Calculations on Pt2GeSi (P21) (on the lattice of Co2GeSi) with PBE yield a density of states within about 0.2 eV of the Fermi energy of 0.283 states/eV per atom.
Calculations on Mn<sub>3</sub>Fe<sub>3</sub>Ga<sub>2</sub> (C2/m, #12) with PBEsol yield a density of states within about 0.2 eV of the Fermi energy of 0.916 states/eV per atom, a spin polarisation near the Fermi level of 2.44 % and a maximum local spin moment of 1.896 μ_B.
Calculations on Ge-IV with PBE yield a density of states within about 0.2 eV of the Fermi energy of 0.198 states/eV per atom.
With PW91, we obtain for TaCrH (Amm2) a density of states within about 0.2 eV of the Fermi energy of 0.593 states/eV per atom and a ⟨v<sub>F</sub>⟩ of 3.920 10⁵ m/s.